rhombohedral C60 polymer (carbon); derived from AMSET without the carriers' screening of phonons (r2SCAN's bands fitted to HSE06's, with spin-orbit coupling), and from the phonons' Boltzmann equation (r2SCAN+rVV10); peak figure of merit with electrons at 300 K for the calculated lattice: 0.0027
orthorhombic MgZn₂S₃ [Cmc2₁, orthorhombic]; derived from AMSET without the carriers' screening of phonons (r2SCAN's bands fitted to HSE06's, with spin-orbit coupling), and from the phonons' Boltzmann equation (r2SCAN+rVV10); peak figure of merit with electrons at 300 K for the calculated lattice: 0.004